Simulation summary

crystal & space group & functional & average volume per atom [A^3/atom] \\
\hline
Tl$_3$LiSiS$_4$ & No. 160 & GGA-PBE & 27 \\
Li$_8$Sb$_2$O$_{10}$ & No. 2 & r²SCAN & 9 \\
CsK(ClO4)2 & I-4m2 & HSE06 & 18 \\
KRbTe$_2$ & No. 189 & r²SCAN & 46 \\
LiKSb$_2$O$_6$ & No. 162 & HSE06 & 15 \\
NiCs$_2$Cl$_5$ & No. 123 & r2SCAN+U+rVV10 & 31 \\
PdCuCs$_2$Br$_5$ & No. 123 & r2SCAN+rVV10 & 31 \\
HgBeCrF4 & P4/n & r2SCAN+rVV10 & 16 \\